Simulation summary

Formula, System, Theory, Remark, log10 of an upper bound on the high-pressure rate constant in s⁻¹ at 200 °C, log10 of an upper bound on the high-pressure rate constant in s⁻¹ at 300 °C, log10 of an upper bound on the high-pressure rate constant in s⁻¹ at 400 °C
gas-phase reaction WF3(OH)3 → WF2(OH)3 + F, -, a collision-limit estimate on PBE0-D3(BJ), not checked against measurements, -31.6, -23.0, -17.0
gas-phase reaction Ge(hfac)2 → Ge(hfac) + hfac, hfac: hexafluoroacetylacetonato, a collision-limit estimate on r2SCAN-D4//PBE0-D3(BJ), not checked against measurements, -13.8, -7.7, -3.5
the gas-phase reaction Rh(CO)4 → Rh(CO)3 + CO, -, a collision-limit estimate on CCSD(T)//PBE0-D3(BJ), not checked against measurements, 9.1, 10.7, 11.9
the gas-phase reaction Sn(SiH3)Cl3 → Sn(SiH3)Cl2 + Cl, -, a collision-limit estimate on ωB97M-V//PBE0-D3(BJ), not checked against measurements, -22.5, -15.5, -10.6
gas-phase reaction MoCl4(OiPr) → MoCl4 + OiPr, -, a collision-limit estimate on CCSD(T)//PBE0-D3(BJ), not checked against measurements, -8.8, -4.0, -0.6
the gas-phase reaction TiBr(OMe)3 → TiBr(OMe)2 + OMe, -, a collision-limit estimate on ωB97M(2)//PBE0-D3(BJ), not checked against measurements, -23.5, -15.9, -10.5
gas-phase reaction In(iPr-amd)3 → In(iPr-amd)2 + iPr-amd, "iPr-amd: N,N'-diisopropylacetamidinato", a collision-limit estimate on r2SCAN-D4//PBE0-D3(BJ), not checked against measurements, -12.9, -6.8, -2.5
gas-phase reaction Hf(GeH3)Cl3 → HfCl3 + GeH3, -, a collision-limit estimate on ωB97M-V//PBE0-D3(BJ), not checked against measurements, -9.3, -4.6, -1.2
gas-phase reaction [PbI2]2 → 2 PbI2, -, a collision-limit estimate on r2SCAN-D4//PBE0-D3(BJ), not checked against measurements, 7.2, 9.3, 10.9
the gas-phase reaction AlCl2(NH2) → AlCl(NH2) + Cl, -, a collision-limit estimate on ωB97M(2)//PBE0-D3(BJ), not checked against measurements, -37.3, -27.8, -21.2
gas-phase reaction VCp2 → VCp + Cp, -, a collision-limit estimate on PBE0-D3(BJ), not checked against measurements, -33.1, -23.7, -17.2
gas-phase reaction BCl2 → BCl + Cl, -, a collision-limit estimate on ωB97M-V//PBE0-D3(BJ), not checked against measurements, -20.9, -14.6, -10.1
gas-phase reaction Hf(NMe2)3(OPh) → Hf(NMe2)3 + OPh, -, a collision-limit estimate on ωB97M-V//PBE0-D3(BJ), not checked against measurements, -30.8, -22.0, -15.9
gas-phase reaction SiF3 → SiF2 + F, -, a collision-limit estimate on ωB97M(2)//PBE0-D3(BJ), not checked against measurements, -29.8, -21.7, -16.0
the gas-phase reaction PCl → P + Cl, -, a collision-limit estimate on ωB97M-V//PBE0-D3(BJ), "not checked against measurements; unsure, as CCSD(T) disagrees", -22.2, -15.8, -11.2
the gas-phase reaction GeEt2 → GeEt + Et, -, a collision-limit estimate on PBE0-D3(BJ), not checked against measurements, -7.5, -2.7, 0.6
the gas-phase reaction Cu(nacnac)2 → Cu(nacnac) + nacnac, "nacnac: N,N'-dimethyl-2,4-pentanediiminato", a collision-limit estimate on ωB97M-V//PBE0-D3(BJ), not checked against measurements, -6.5, -1.6, 1.8
the gas-phase reaction RuCpCl(CO)2 → RuCpCl(CO) + CO, -, a collision-limit estimate on CCSD(T)//PBE0-D3(BJ), not checked against measurements, 2.1, 4.9, 6.8
gas-phase reaction GeMe3(acac) → GeMe2(acac) + Me, acac: acetylacetonato, a collision-limit estimate on CCSD(T)//PBE0-D3(BJ), not checked against measurements, -8.6, -4.0, -0.8
the gas-phase reaction Ti(C5Me5)(OMe)3 → Ti(OMe)3 + C5Me5, -, a collision-limit estimate on CCSD(T)//PBE0-D3(BJ), not checked against measurements, -11.0, -5.0, -0.9
gas-phase reaction BiCl2(SMe) → BiCl2 + SMe, -, a collision-limit estimate on r2SCAN-D4//PBE0-D3(BJ), not checked against measurements, -4.9, -0.8, 2.1
the gas-phase reaction BiI → Bi + I, -, a collision-limit estimate on r2SCAN-D4//PBE0-D3(BJ), not checked against measurements; spin-orbit coupling is treated only roughly, -8.0, -4.1, -1.3
gas-phase reaction [Zn(NCO)2]2 → 2 Zn(NCO)2, -, a collision-limit estimate on ωB97M-V//PBE0-D3(BJ), not checked against measurements, 6.3, 8.5, 10.0
gas-phase reaction CoCp(CO)(PH3) → CoCp(CO) + PH3, -, a collision-limit estimate on PBE0-D3(BJ), not checked against measurements, 9.5, 11.1, 12.2